First-principles data

ordered Hf0.5Ti0.5Ge(010) in Amm2 (slab thickness = 7.6 Å) was studied in PBEsol, where its surface energy per unit area equals 1.80 J/m². Within r2SCAN, a (110) slab of NbRu2Al intermetallic in Fm-3m (slab thickness = 6.4 Å) (remark: doubtful: it includes the strain energy of another functional's geometry) is found to have a surface energy per unit area of 2.76 J/m². Within PBEsol, a (100) slab of Co2Pd intermetallic in Immm (slab thickness = 3.9 Å) is found to have a surface energy per unit area of 2.36 J/m². Within r2SCAN+rVV10, a (001) slab of Ta2MoSi6 (tantalum molybdenum silicide) in C222 (slab thickness = 19.6 Å) (remark: doubtful: it includes the strain energy of another functional's geometry) is found to have a surface energy per unit area of 2.63 J/m². Within PBE+D3(BJ), a (100) slab of AgCuIn4 intermetallic in I422 (slab thickness = 13.7 Å) (remark: doubtful: it includes the strain energy of another functional's geometry) is found to have a surface energy per unit area of 0.90 J/m². A (11-20) slab of IrCuAl4 intermetallic in R-3m (slab thickness = 8.3 Å) was studied in PET-OMAD-S (machine-learned potential), where its surface energy per unit area equals 1.45 J/m². A (10-10) slab of palladosilicide (palladium silicide) (slab thickness = 22.2 Å) was studied in PBEsol (remark: doubtful: it includes the strain energy of another functional's geometry), where its surface energy per unit area equals 1.82 J/m². Within PBE, AlN4PSc2Y2(010) in Imm2 (slab thickness = 4.5 Å) (remark: doubtful: it includes the strain energy of another functional's geometry) is found to have a surface energy per unit area of 0.93 J/m². Within PBEsol, a (11-20) slab of MnFeNi intermetallic in P3m1 (slab thickness = 4.9 Å) (remark: doubtful) is found to have a surface energy per unit area of 3.24 J/m². A (100) slab of PtNiSi2 (platinum nickel silicide) in Pmn21 (slab thickness = 3.5 Å) was studied in PET-OMat-S (machine-learned potential), where its surface energy per unit area equals 1.27 J/m². A (010) slab of NbMn intermetallic in Cmmm (slab thickness = 11.1 Å) was studied in PBEsol, where its surface energy per unit area equals 2.25 J/m². Within MACE-MPA-0 (machine-learned potential), a (110) slab of Sc2Ta2GaAs (scandium tantalum gallium arsenide) in F222 (slab thickness = 9.1 Å) is found to have a surface energy per unit area of 1.40 J/m². Within PBEsol, fcc palladium(001) (slab thickness = 9.7 Å) is found to have a surface energy per unit area of 1.89 J/m². In experiments on Pd (fcc, Fm-3m), the mean surface energy is 2.1 J/m². tetragonal silver(II) oxide(001) (slab thickness = 11.5 Å) was studied in LAK (remark: doubtful: it includes the strain energy of another functional's geometry), where its surface energy per unit area equals 0.87 J/m². ordered Si1.5Ge0.5C(100) in Imm2 (slab thickness = 8.0 Å) was studied in PET-OMAD-S (machine-learned potential), where its surface energy per unit area equals 1.62 J/m². ordered CdS0.2Te0.8(11-20) in R3m (slab thickness = 6.9 Å) was studied in PET-OMat-S (machine-learned potential), where its surface energy per unit area equals 0.20 J/m².